Computed values

- alpha-quartz SiO2, P(O), total magnetic moment 2 μB for q = +1 and 1 μB for q = 0: HSE06 + one-dimensional multiphonon theory (remark: the spin is unsure; such values missed their lab check badly, and real capture can be far faster) direct multiphonon capture cross-section at 300 K (hole capture at charge 0) 2e-18 cm², direct multiphonon capture cross-section at 150 K (hole capture at charge 0) 1.4e-18 cm², direct multiphonon capture cross-section at 450 K (hole capture at charge 0) 3.4e-18 cm², direct multiphonon capture coefficient at 300 K (hole capture at charge 0) 1.1e-11 cm³/s, activation energy of the capture cross-section near 300 K (hole capture at charge 0) 0.03 eV